| Crystal | System | Theory | Result |
|---|---|---|---|
| gaseous AgCl(C2H4) | - | PBE0-D3(BJ) | interatomic distance between the central silver atom and the chlorine atom of the ligand 2.275 Å; interatomic distance between the central silver atom and the carbon atom of the ligand 2.251 Å; q(Ag) of the central atom, IAO 0.64 e; atoms-in-molecules (AIM) charge of the central Ag atom 0.48 e |
| gaseous AgCl(SMe2) | - | PBE0-D3(BJ) | interatomic distance between the central silver atom and the chlorine atom of the ligand 2.280 Å; interatomic distance between the central silver atom and the sulfur atom of the ligand 2.365 Å; q(Ag) of the central atom, IAO 0.47 e; atoms-in-molecules (AIM) charge of the central Ag atom 0.41 e |
| gaseous AgCl(CNMe)⁻ | doublet, anion of: chloro(methyl isocyanide)silver | ωB97X-D3(BJ) | r(Ag-Cl) 2.365 Å; distance from the silver centre to a ligand carbon atom 2.063 Å; angle between the Ag–C and Ag–Cl bonds 176 ° |